an isolated slab with 6 metal-atom layers built from bulk ferroelectric Pca21 HfO2 in the (001) orientation (polar axis [001], 1×2 slab with 2 OH⁻ added to the positively poled face and 2 H⁺ to the negatively poled face, 1 Hf replaced by Be and 1 O removed per 52 Å² cell, Be in the outermost cation layer of the positively poled face) was studied in LDA on r2SCAN+rVV10 geometries (remark: not checked against measurements; includes a lasting rearrangement of the host), where its solution energy (taking up wurtzite BeO and giving off monoclinic HfO2) equals 0.968 eV per Be. the gas-phase dissociation SeEtF → SeF + C2H5 was studied in B2GP-PLYP-D3(BJ)//ωB97X-D3(BJ) (remark: not checked against measurements), where its bond dissociation energy D_0 equals 2.62 eV. gaseous CoF2Cl (name: chlorodifluorocobalt) was studied in ωB97M-V without VV10//ωB97X-D3(BJ), where its net dipole moment equals 0.60 D. a parallel bilayer of SnSe2 in AbC BcA stacking (sites lettered from the bottom, anions in capitals) was studied in LDA (remark: not checked against measurements), where its total energy relative to the AbC AbC-stacked bilayer equals 50.35 meV per unit cell, its d_int (distance between the layers' facing atomic planes) equals 2.978 Å, its rigid-layer shear mode frequency equals 12.3 cm^-1 and its rigid-layer LBM frequency equals 26.2 cm^-1.